Calculated properties

1. amorphous gallium zinc oxide with an atomic Ga:Zn ratio of 2:1, O atom (bonded to 2 Ga and 1 Zn; 3.28 Å from the defect) at an O vacancy holding two H (charge 0; as two H on metals; the missing O was bonded to 2 Ga and 1 Zn; nearest metals Ga at 1.7 Å, Zn at 1.8 Å, Ga at 2.1 Å, Ga at 3.0 Å and Ga at 3.3 Å): HSE06 on r²SCAN geometries (remark: such values missed their lab check; a learned potential made the glass) electric quadrupole coupling constant C_Q of the O-17 nucleus -4.58 MHz